1. loss of one Cl atom from adsorbed RhCl2 to the Rh(211) surface, leaving RhCl* and Cl*, at a chlorine precoverage of 3.7 atoms per nm², 1.07 nm² cell: rev-vdW-DF2 length of the breaking Rh-Cl bond in the transition state 3.23 Å, ν_imag of the transition state (magnitude, slab frozen) 42 1/cm, net atomic Bader charges summed over the adsorbate in the transition state -0.58 e, ZPE difference between transition state and initial state -0.01 eV
2. the reaction AlH(CH3)2* + RhCl(CO)2* → AlH(CH3)2Cl* + Rh(CO)2* on Al/Rh-terminated RhAl(110): rev-vdW-DF2 (remark: the barrier may be far too high, as the path may not begin at the reactant's lowest pose) length of the breaking Rh-Cl bond in the transition state 2.60 Å, Al-Cl bond length in the transition state (forming bond) 3.04 Å, ν_imag of the transition state (magnitude, slab frozen) 36 1/cm, net atomic Bader charges summed over the adsorbate in the transition state -0.88 e, ZPE difference between transition state and initial state 0.00 eV